First-principles data

Compound & Space group & Case & experiment & Method & Remark & Result \\
\hline
tetragonal Ga$_6$TaHf & P4/mmm, No. 123 & - & - & r2SCAN+rVV10 & - & formation energy from the elements -0.34 eV atom⁻¹ \\
hexagonal antiperovskite Ba$_3$SbN & - & - & - & r2SCAN+rVV10 & - & B$_0$ 31 GPa \\
HfMo3C3 & Pm-3m & (100) surface & - & r2SCAN & - & surface energy per unit area 1.82 J/m^2 \\
triclinic MoNb$_{11}$Ga$_3$MnO$_{36}$ & P1, No. 1 & - & - & r2SCAN & - & formation energy from the elements -2.62 eV atom⁻¹ \\
monoclinic Ti$_5$SbSe$_3$ & Cm, No. 8 & - & - & r2SCAN+D3 & - & formation energy from the elements -1.01 eV atom⁻¹ \\
orthorhombic Sn$_4$La$_5$ & Pnma, No. 62 & - & - & r2SCAN & the magnetic order is undecided & net magnetic moment μ 0.09 μ_B/atom \\
tetragonal GaAs & P4$_2$/mnm, No. 136 & - & GaAs (F-43m): formation enthalpy = -17 kcal/mol (298 K) & r2SCAN & - & formation energy from the elements -0.37 eV atom⁻¹ \\
tetragonal IrTi$_7$Sr$_{16}$O$_{31}$F & P4mm, No. 99 & - & - & r2SCANh & - & average volume per atom 13.6 Å3/atom \\
BaPt4CdB2 & I-42m & - & - & PBEsol & - & formation energy from the elements -0.45 eV atom⁻¹ \\
tetragonal FeCaO$_4$ & I4$_1$/a, No. 88 & - & - & r2SCAN+U & - & average volume per atom 12.2 Å3/atom \\
hexagonal NbAlO$_3$ & P-62m, No. 189 & (10-11) surface plane & - & r2SCAN & may be polar & surface energy per unit area 2.24 J/m^2 \\
Zn2OH(OH) & Pmn21 & - & - & r2SCAN & - & B$_0$ 52 GPa \\